Calculations on Fddd InOF(100) on I-42d CuAlSe2(110) with r²SCAN+rVV10 with HSE06 band edges yield a valence band discontinuity ΔE<sub>v</sub> (positive if higher in InOF) of -2.76 eV and a conduction band discontinuity ΔE<sub>c</sub> (positive if higher in InOF) of -1.93 eV.
Calculations on YSc0.25In0.75O3/NaTa0.75Sb0.25O3 on Sr0.5Pb0.5TiO3(001) with a dielectric-dependent hybrid + spin-orbit coupling yield a valence band discontinuity ΔE<sub>v</sub> (positive if higher in YSc<sub>0.25</sub>In<sub>0.75</sub>O<sub>3</sub>) of 0.778 eV, a calculated band gap E<sub>g</sub> of YSc<sub>0.25</sub>In<sub>0.75</sub>O<sub>3</sub> of 5.51 eV and a calculated band gap E<sub>g</sub> of NaTa<sub>0.75</sub>Sb<sub>0.25</sub>O<sub>3</sub> of 4.64 eV.
With r²SCAN+rVV10, we obtain for the spinel-type MgAl<sub>2</sub>O<sub>4</sub> (001)–Co (0001) interface (remark: this method failed a lab check: a work of adhesion's change between two substrates) a work of separation (WoS) of 0.910 J m⁻², a work of adhesion (capped at twice the metal surface energy) of 0.914 J m⁻² and a wetting angle of 130 deg.
With r²SCAN+rVV10, we obtain for a CdPSe<sub>3</sub>/InSe heterobilayer a binding energy per unit area of 11.9 meV Å⁻², a van der Waals gap of 3.52 angstrom and a potential step due to the interface dipole of -0.0461 eV.
With r²SCAN+rVV10, we obtain for the P2<sub>1</sub>3 CoSi (110)/Fd-3m LiGa (110) interface a work of interfacial separation of 2.06 J m⁻², a closest atomic contact across the interface of 2.36 angstrom and a contact potential difference of 0.994 eV.
Calculations on P42/mnm GeO2(110) on Pna21 BiInO3(010) with r²SCAN+rVV10 with HSE06 band edges yield a valence band discontinuity ΔE<sub>v</sub> (positive if higher in GeO<sub>2</sub>) of -1.23 eV and a conduction band discontinuity ΔE<sub>c</sub> (positive if higher in GeO<sub>2</sub>) of -1.32 eV.
With r²SCAN+rVV10, we obtain for the Imm2 Cu<sub>2</sub>GeTe<sub>3</sub> (010)/C2/m Zn<sub>2</sub>V<sub>2</sub>O<sub>7</sub> (110) interface (remark: this method failed a lab check: work of separation) a work of interfacial separation of 0.394 J m⁻².
Calculations on Im-3m Li(110) on P4/mmm NbIr(100), fit 4 with r²SCAN+rVV10 yield a work of interfacial separation of 2.81 J m⁻², a closest atomic contact across the interface of 2.57 angstrom and a contact potential difference of -1.14 eV.